With DFT-LDA, we obtain for a neutral Ti-on-Ta antisite in C4 Nb1 Ta1 Ti2 (space group R3̄m, No. 166) (32 atoms per supercell) an electronic density of states near the Fermi level (within about 0.4 eV) of 0.302 states/eV per atom.